Within MS-PBEl, a substitutional Sc impurity at the Ti site (Sc_Ti) in γ-CuTi-type TiAg (substituted fraction x = 1/16) is found to have a N(E) within ~0.4 eV of E_F of 0.523 states/eV per atom.